1. amorphous HfO2 with 6.7 OH per nm², reaction O-H* + HfCp2Cl2 → O-Hf(C5H5)2Cl* + HCl (HfCp2Cl2 = dichlorobis(cyclopentadienyl)hafnium) at a full inhibitor layer of aniline (bound by aniline + OH* → C6H6N* + H2O; 4.2 per nm²), less one molecule per cell,, 1.19 nm² cell, gas at 10 Pa: transition-state theory on HSE06-D3(BJ)//r2SCAN+rVV10 (remark: not checked against measurements; a surface atom is drawn up, over an unknown barrier; from a constrained structure, not a true saddle; one patch of a glass that a learned potential made; with estimated vibrations) log10 of the net rate per site in s⁻¹ at 150 °C, for this reaction in the absence of competing ones -16.9, log10 of the net rate per site in s⁻¹ at 250 °C, for this reaction in the absence of competing ones -13.4, log10 of the net rate per site in s⁻¹ at 350 °C, for this reaction in the absence of competing ones -11.1
2. a-In–Ga–Zn–O with cation ratio In:Ga:Zn = 1:3:2, Zn atom (bonded to 4 O; 2.81 Å from the defect) at interstitial H (charge -1; as a hydroxyl; nearest metals Ga at 2.3 Å, Zn at 2.5 Å, Ga at 2.8 Å, Zn at 2.8 Å and Ga at 2.9 Å): r2SCAN meta-GGA (remark: not checked against measurements; a learned potential made the glass; metals trap two of the electrons, and in HSE06 such forms are almost never as stable as charge +1; without the cell's charged background, about 0.2 eV higher per unit of positive charge; with the core hole its sign may differ) initial-state chemical shift of the Zn 1s binding energy from its mean in the defect-free film -0.03 eV, Zn 1s binding energy shift in the initial-state approximation, relative to the same atom without the defect 0.01 eV